AlClI(a) → AlCl(a) + I(a) on CoAl(110)-Al/Co; harmonic transition-state theory on r2SCAN+rVV10//rev-vdW-DF2 (remark: the same calculation in rev-vdW-DF2 missed its lab check on barriers; a bond is so stretched that an adsorbate may be little more than its pieces; the slab's lower magnetic state isn't used); log10 of the rate constant of the forward reaction in s⁻¹ at 200 °C: 10.5; log10 of the rate constant of the forward reaction in s⁻¹ at 300 °C: 10.9; log10 of the rate constant of the forward reaction in s⁻¹ at 400 °C: 11.1
the reaction SiH3N(C(CH3)(NCH(CH3)2))(CH(CH3)2)* → SiH2N(C(CH3)(NCH(CH3)2))(CH(CH3)2)* + H* on Si-terminated CoSi2(111); harmonic transition-state theory on RPBE//rev-vdW-DF2 (remark: the reactant is unbound in this method, so this means little); log10 of the rate constant of the forward reaction in s⁻¹ at 200 °C: 6.9; log10 of the rate constant of the forward reaction in s⁻¹ at 300 °C: 7.7; log10 of the rate constant of the forward reaction in s⁻¹ at 400 °C: 8.4
SiH3I* → SiH2I* + H* on the Si-terminated NiSi2(111) surface; harmonic transition-state theory on r2SCAN+rVV10//rev-vdW-DF2 (remark: the same calculation in rev-vdW-DF2 missed its lab check on barriers); log10 of the rate constant of the forward reaction in s⁻¹ at 200 °C: 7.3; log10 of the rate constant of the forward reaction in s⁻¹ at 300 °C: 8.1; log10 of the rate constant of the forward reaction in s⁻¹ at 400 °C: 8.7; log10 of the reverse rate coefficient in s⁻¹ per surface site at 300 °C, for unit coverages of the reacting species: -0.2; reactive sticking coefficient at 300 °C (log10): -4.4
loss of one H atom from adsorbed CH3CCH to the Mo(321) surface, leaving CH2CCH* and H*; harmonic transition-state theory on r2SCAN+rVV10//rev-vdW-DF2 (remark: the same calculation in rev-vdW-DF2 missed its lab check on barriers); log10 of the rate constant of the forward reaction in s⁻¹ at 200 °C: 8.7; log10 of the rate constant of the forward reaction in s⁻¹ at 300 °C: 9.4; log10 of the rate constant of the forward reaction in s⁻¹ at 400 °C: 9.8; log10 of the reverse rate coefficient in s⁻¹ per surface site at 300 °C, for unit coverages of the reacting species: 6.1; reactive sticking coefficient at 300 °C (log10): 0.0
loss of one O atom from adsorbed CCO to the Ni(111) surface, leaving C2* and O*; harmonic transition-state theory on r2SCAN+rVV10//rev-vdW-DF2 (remark: the same calculation in rev-vdW-DF2 missed its lab check on barriers); log10 of the rate constant of the forward reaction in s⁻¹ at 200 °C: -10.6; log10 of the rate constant of the forward reaction in s⁻¹ at 300 °C: -6.7; log10 of the rate constant of the forward reaction in s⁻¹ at 400 °C: -3.9; log10 of the reverse rate coefficient in s⁻¹ per surface site at 300 °C, for unit coverages of the reacting species: -3.5
the reaction SiF4* → SiF3* + F* on Si-terminated C54-TiSi2(111); harmonic transition-state theory on optB88-vdW//rev-vdW-DF2 (remark: the same calculation in rev-vdW-DF2 missed its lab check on barriers; DFT didn't follow the whole path); log10 of the rate constant of the forward reaction in s⁻¹ at 200 °C: 3.4; log10 of the rate constant of the forward reaction in s⁻¹ at 300 °C: 4.8; log10 of the rate constant of the forward reaction in s⁻¹ at 400 °C: 5.8; log10 of the reverse rate coefficient in s⁻¹ per surface site at 300 °C, for unit coverages of the reacting species: 3.8; reactive sticking coefficient at 300 °C (log10): -7.9
loss of one H atom from adsorbed CH3C(CH)OH to the Ru(0001) surface, leaving CH2C(CH)OH* and H*; harmonic transition-state theory on optB88-vdW//rev-vdW-DF2 (remark: the same calculation in rev-vdW-DF2 missed its lab check on barriers); log10 of the rate constant of the forward reaction in s⁻¹ at 200 °C: 6.5; log10 of the rate constant of the forward reaction in s⁻¹ at 300 °C: 7.7; log10 of the rate constant of the forward reaction in s⁻¹ at 400 °C: 8.6; log10 of the reverse rate coefficient in s⁻¹ per surface site at 300 °C, for unit coverages of the reacting species: 5.9
CH2CHCHCH2* + O* -> CH2CHCCH2* + OH* on Rh (111); harmonic transition-state theory on optB88-vdW//rev-vdW-DF2 (remark: the same calculation in rev-vdW-DF2 missed its lab check on barriers); log10 of the site-normalized forward rate constant in s⁻¹ at unit coverages, 200 °C: -1.0; log10 of the site-normalized forward rate constant in s⁻¹ at unit coverages, 300 °C: 1.5; log10 of the site-normalized forward rate constant in s⁻¹ at unit coverages, 400 °C: 3.2; log10 of the reverse rate coefficient in s⁻¹ per surface site at 300 °C, for unit coverages of the reacting species: 3.5
reaction PF* → F* + P* on Mo/N-terminated β-Mo2N(001); harmonic transition-state theory on r2SCAN+rVV10//rev-vdW-DF2 (remark: the same calculation in rev-vdW-DF2 missed its lab check on barriers; the saddle is mainly another motion than the bond's breaking); log10 of the rate constant of the forward reaction in s⁻¹ at 200 °C: 8.3; log10 of the rate constant of the forward reaction in s⁻¹ at 300 °C: 9.0; log10 of the rate constant of the forward reaction in s⁻¹ at 400 °C: 9.5; log10 of the reverse rate coefficient in s⁻¹ per surface site at 300 °C, for unit coverages of the reacting species: -3.0
surface reaction SiH3CH3* → SiH2CH3* + H* on the Si-terminated IrSi(011) surface (axes b < a < c); harmonic transition-state theory on rev-vdW-DF2 (remark: this method missed its lab check on barriers; the saddle has no imaginary mode on a rigid slab; it probably has a faster way to split; the saddle is mainly another motion than the bond's breaking); log10 of the rate constant of the forward reaction in s⁻¹ at 200 °C: 12.0; log10 of the rate constant of the forward reaction in s⁻¹ at 300 °C: 12.0; log10 of the rate constant of the forward reaction in s⁻¹ at 400 °C: 12.1; log10 of the reverse rate coefficient in s⁻¹ per surface site at 300 °C, for unit coverages of the reacting species: -0.3; reactive sticking coefficient at 300 °C (log10): -0.3
hydrogen transfer from adsorbed C2H6 to the N-terminated ε-TaN(10-11) surface to form adsorbed C2H5; harmonic transition-state theory on RPBE//rev-vdW-DF2; log10 of the rate constant of the forward reaction in s⁻¹ at 200 °C: 9.5; log10 of the rate constant of the forward reaction in s⁻¹ at 300 °C: 10.1; log10 of the rate constant of the forward reaction in s⁻¹ at 400 °C: 10.5; log10 of the reverse rate coefficient in s⁻¹ per surface site at 300 °C, for unit coverages of the reacting species: 5.5; reactive sticking coefficient at 300 °C (log10): -5.3
SiCl2F* → SiCl2* + F* on the Si-terminated NbSi2(10-12) surface; harmonic transition-state theory on rev-vdW-DF2 (remark: this method missed its lab check on barriers; the saddle has no imaginary mode on a rigid slab); log10 of the rate constant of the forward reaction in s⁻¹ at 200 °C: 9.6; log10 of the rate constant of the forward reaction in s⁻¹ at 300 °C: 10.1; log10 of the rate constant of the forward reaction in s⁻¹ at 400 °C: 10.5; log10 of the reverse rate coefficient in s⁻¹ per surface site at 300 °C, for unit coverages of the reacting species: 11.4
loss of one H atom from adsorbed CH2C(O)O to the Ir(111) surface, leaving CHC(O)O* and H*; harmonic transition-state theory on RPBE//rev-vdW-DF2; log10 of the rate constant of the forward reaction in s⁻¹ at 200 °C: 10.0; log10 of the rate constant of the forward reaction in s⁻¹ at 300 °C: 10.6; log10 of the rate constant of the forward reaction in s⁻¹ at 400 °C: 11.1; log10 of the reverse rate coefficient in s⁻¹ per surface site at 300 °C, for unit coverages of the reacting species: 8.3
the reaction Al(CH3CH(CH2)CH3)2* + TiF4* → Al(CH3CH(CH2)CH3)2F* + TiF3* on Al-terminated γ-TiAl(110); harmonic transition-state theory on rev-vdW-DF2 (remark: this method missed its lab check on barriers; no saddle was found on the path); log10 of the site-normalized forward rate constant in s⁻¹ at unit coverages, 200 °C: 8.2; log10 of the site-normalized forward rate constant in s⁻¹ at unit coverages, 300 °C: 9.2; log10 of the site-normalized forward rate constant in s⁻¹ at unit coverages, 400 °C: 9.9; log10 of the reverse rate coefficient in s⁻¹ per surface site at 300 °C, for unit coverages of the reacting species: 12.9
RhAl(110), Al/Rh-terminated: cyclo[CH2CH2CH2CHCH]* → cyclo[CH2CH2CHCHCH]* + H*; harmonic transition-state theory on optB88-vdW//rev-vdW-DF2 (remark: the same calculation in rev-vdW-DF2 missed its lab check on barriers); log10 of the rate constant of the forward reaction in s⁻¹ at 200 °C: 4.8; log10 of the rate constant of the forward reaction in s⁻¹ at 300 °C: 6.3; log10 of the rate constant of the forward reaction in s⁻¹ at 400 °C: 7.4; log10 of the reverse rate coefficient in s⁻¹ per surface site at 300 °C, for unit coverages of the reacting species: 6.8; reactive sticking coefficient at 300 °C (log10): -1.7
reaction Mo(N(CH3)2)4* → Mo(CH3NCH2)(N(CH3)2)3* + H* on Si-terminated hexagonal MoSi2(10-11); harmonic transition-state theory on r2SCAN+rVV10//rev-vdW-DF2 (remark: the same calculation in rev-vdW-DF2 missed its lab check on barriers; the barrier may be too low, as DFT didn't follow the whole path); log10 of the rate constant of the forward reaction in s⁻¹ at 200 °C: 2.9; log10 of the rate constant of the forward reaction in s⁻¹ at 300 °C: 4.9; log10 of the rate constant of the forward reaction in s⁻¹ at 400 °C: 6.4; log10 of the reverse rate coefficient in s⁻¹ per surface site at 300 °C, for unit coverages of the reacting species: -0.8; reactive sticking coefficient at 300 °C (log10): 0.0